We ran DFT (PBEsol) on Cu/Co(2 ML)/Cu(100) with the overlayer pseudomorphic, single adatom (remark: the added element's arrangement is assumed) and found that its energy change for site exchange with a surface atom is 0.381 eV.